Computed values

LiAgAl2Te2Se2 [C2, No. 5]
functional: r2SCAN
remark: doubtful
hole effective mass (harmonic mean over directions): 0.639 m_e

HfZrPtS6 [Cm]
functional: r²SCAN+SOC
remark: doubtful
hole effective mass (harmonic mean over directions): 0.706 m_e

K2TeBr4I2 [I4/mmm]
functional: r2SCAN
hole effective mass (harmonic mean over directions): 1.098 m_e
max. Γ phonon freq. (computed cell): 188.8 cm-1

BaInSb [P3m1]
functional: AK13
hole effective mass (harmonic mean over directions): 1.178 m_e

Zn3Sb6SeS2 [Cm]
functional: vdW-DF3-opt2
hole effective mass (harmonic mean over directions): 0.124 m_e

Be2Si2PAs3 [C2]
functional: rVV10
hole effective mass (harmonic mean over directions): 0.267 m_e

RbAlSbH [P3m1, No. 156]
functional: WC
remark: doubtful
hole effective mass (harmonic mean over directions): 0.234 m_e

Ca2NbN3 [C2/c, No. 15]
functional: r²SCAN+D3(BJ)-ATM
hole effective mass (harmonic mean over directions): 0.585 m_e

ordered Ba0.8Ca0.2Te [I4/mmm, No. 139]
functional: PBEsol
hole effective mass (harmonic mean over directions): 0.373 m_e
VRH shear modulus G: 18.47 GPa
isotropic Young's modulus in the Voigt–Reuss–Hill (VRH) scheme: 46.71 GPa
C11: 56.21 GPa
C12: 32.95 GPa

Al4TiO8 [C2/m]
functional: r²SCAN+rVV10
hole effective mass (harmonic mean over directions): 3.743 m_e

ordered Hg0.25Mg0.75S [R3m, No. 160]
functional: LDA
hole effective mass (harmonic mean over directions): 0.418 m_e

NbS2F2 [P-1]
functional: r2SCAN
remark: doubtful
hole effective mass (harmonic mean over directions): 3.632 m_e

SrAlInSnO6 [R3]
functional: PBEsol
remark: doubtful
hole effective mass (harmonic mean over directions): 2.382 m_e

In3Al2As4Sb [Imm2, No. 44]
functional: r²SCAN+D3(BJ)
hole effective mass (harmonic mean over directions): 0.139 m_e

BeAg2GeS4 [I-42m]
functional: PBEsol
hole effective mass (harmonic mean over directions): 0.327 m_e
VRH shear modulus G: 26.68 GPa
isotropic Young's modulus in the Voigt–Reuss–Hill (VRH) scheme: 71.47 GPa
C11: 87.19 GPa
C12: 62.01 GPa

LiScAuGa [F-43m, No. 216]
functional: mBJ
hole effective mass (harmonic mean over directions): 0.415 m_e